Computed values

Calculations on the AlIrTa (10-10) surface in P-62m (19.3 Å slab) with LDA yield a workfunction of 4.51 eV.
With HSE06, we obtain for the Mg2SiSnSr (100) surface in I4mm (9.2 Å slab) a workfunction of 3.29 eV.
With HSE06, we obtain for the Ag2Pt7 (0001) surface in P-31m (20.7 Å slab) a workfunction of 5.72 eV.
Calculations on the Fe2Ir (001) surface in Cmcm (4.0 Å slab) with PBEsol (remark: not the ground state) yield a workfunction of 5.08 eV.